Q: What does DFT-PBEsol give for the (010) surface of Sc2Te3 (space group P21/m) (4.1 Å film)?
A: The electron affinity (EA) is 4.3 eV.

Q: What does HISS give for a (001)-oriented surface of BaAgF₅ (space group P1̄) (7.6 Å slab)?
A: The electron affinity (EA) is 6.4 eV.

Task: estimate the DFT-PBEsol result for a (112̄0)-oriented surface of RbTlZn₂Sb₂ (space group P3̄m1) (9.0 Å slab).
Answer: electron affinity (EA) 3.2 eV

Task: estimate the vdW-DF2 result for a (110)-oriented surface of Rb₂Co₂NiS₄ (space group Fmmm) (9.8 Å slab).
Answer: electron affinity (EA) 4.0 eV

Q: What does HSE03 give for a (100)-oriented surface of Hg₃STe₂ (space group Cmc2₁) (6.7 Å slab)?
A: The electron affinity (EA) is 4.1 eV.

Task: estimate the TM result for the (100) surface of Rb2SrSn2Se4 (space group C2/m) (7.9 Å film).
Answer: electron affinity (EA) 3.1 eV

Q: What does HISS give for the (100) surface of Hf2N2Se (space group Immm) (12.4 Å film)?
A: The electron affinity (EA) is 2.9 eV.

Q: What does WC give for a (112̄0)-oriented surface of InGeGaTe₃ (space group P3m1) (6.3 Å slab)?
A: The electron affinity (EA) is 4.3 eV.

Q: What does DFT-PBEsol give for the (010) surface of YNbO4 (space group P2/c) (10.8 Å film)?
A: The electron affinity (EA) is 3.9 eV.

Q: What does MS0 give for a (100)-oriented surface of ordered PbS₀.₇₅Se₀.₂₅ (space group P2₁/m) (7.9 Å slab)?
A: The electron affinity (EA) is 3.3 eV.

Q: What does rev-vdW-DF2 give for a (112̄0)-oriented surface of Sc₂CS (space group P6₃/mmc) (8.5 Å slab)?
A: The electron affinity (EA) is 4.1 eV.

Q: What does HISS give for a sheet of Bi₂SSe₂ (remark: doubtful)?
A: The electron affinity (EA) is 5.3 eV.

Task: estimate the HLE16 result for a (100) film of Rb₂NiH₄ (ca. 9 Å thick, in the ordered crystal's own setting, outermost H sites occupied by Cl).
Answer: electron affinity (EA) 5.0 eV

Q: What does DFT-HSE06 give for a sheet of HfSn2S3Se3?
A: The electron affinity (EA) is 5.3 eV.

Q: What does PBEsol+D3(BJ) give for a (010)-oriented surface of ordered Mg₀.₂₅Cd₀.₇₅S₀.₂₅Se₀.₇₅ (space group Cm) (8.5 Å slab)?
A: The electron affinity (EA) is 4.2 eV.

Task: estimate the MS1 result for a (010)-oriented surface of AgInSTe (space group Cc) (8.6 Å slab).
Answer: electron affinity (EA) 4.2 eV

Q: What does DFT-HSE06 give for the (100) surface of Ba4As2O (space group I4mm) (12.6 Å film)?
A: The electron affinity (EA) is 2.1 eV.

Task: estimate the SCAN result for a sheet of Si₂Te₂I (space group P1̄) (thickness of 4 layers).
Answer: electron affinity (EA) 3.4 eV

Q: What does BEEF-vdW give for the (100) surface of Zn2SnGeAs4 (space group I-4) (11.5 Å film)?
A: The electron affinity (EA) is 4.7 eV.

Task: estimate the DFT-r2SCAN result for a (010)-oriented surface of Pb₂CdSeTe₂ (space group Imm2) (6.2 Å slab).
Answer: electron affinity (EA) 3.7 eV

Task: estimate the DFT (LDA) result for a sheet of BiSbSeTe2 (remark: doubtful).
Answer: electron affinity (EA) 4.8 eV

Task: estimate the HISS result for a (111)-oriented surface of Rb₂RuI₆ (space group Fm3̄m) (12.7 Å slab).
Answer: electron affinity (EA) 4.7 eV

Task: estimate the TASK result for the (101) surface of PoGa2Se4 (space group I4/m) (9.7 Å film).
Answer: electron affinity (EA) 3.9 eV

Task: estimate the DFT-HSE06 result for the (110) surface of YScN2 (space group I41/amd) (9.9 Å film).
Answer: electron affinity (EA) 1.9 eV

Task: estimate the DFT-PBEsol result for a (100)-oriented surface of ordered CdSe₀.₅Te₀.₅ (space group P4/nmm) (8.3 Å slab).
Answer: electron affinity (EA) 3.9 eV

Q: What does SCAN+rVV10 give for a sheet of HfSn3S5Se3 (space group Pm) (2 layers) (remark: doubtful)?
A: The electron affinity (EA) is 5.7 eV.

Q: What does DFT-PBEsol give for a (010)-oriented surface of Zn₃S₂Te (space group Imm2) (11.9 Å slab)?
A: The electron affinity (EA) is 3.8 eV.

Q: What does DFT-HSE06 give for a (112̄0)-oriented surface of BaVF₆ (space group R3̄m) (7.4 Å slab)?
A: The electron affinity (EA) is 5.0 eV.

Task: estimate the BLYP result for a (100)-oriented surface of CsCNSe (space group Pnma) (12.1 Å slab).
Answer: electron affinity (EA) 1.4 eV

Task: estimate the DFT-r2SCAN result for a (100)-oriented surface of MgSe₂ (space group C2/m) (9.2 Å slab).
Answer: electron affinity (EA) 5.1 eV

In the lab, GeTe (R3m) shows an electron affinity of 4.2 eV (2e+20 carriers per cm³, from Al-Al2O3-GeTe junction, tunnelling).
Q: What does DFT (LDA) give for a (001)-oriented surface of GeTe (space group P4/m) (9.9 Å slab)?
A: The electron affinity (EA) is 4.5 eV.

Q: What does DFT-PBEsol give for a (010)-oriented surface of KCl₂ (space group C2/m) (6.5 Å slab)?
A: The electron affinity (EA) is 3.3 eV.